DFT results

Calculations on Cd$_{2}$SnSe$_{2}$S$_{2}$ (space group Fmm2, #42) with r2SCAN yield a density of 4.732 g/cm³, a mean distance to the nearest neighbour of 2.490 Å, a lattice constant a of 8.404 Å, a lattice constant b of 8.604 Å, a lattice constant c of 10.98 Å and a mean distance from Se to its 3 nearest neighbours of 2.619 Å.
Calculations on Ta3NbAsSb3 (space group Cm) with r2SCAN yield a density of 11.06 g/cm³, a mean distance to the nearest neighbour of 2.683 Å, a lattice constant a of 12.69 Å, a lattice constant b of 3.635 Å, a lattice constant c of 7.311 Å and a β of the conventional cell of 106.6 °.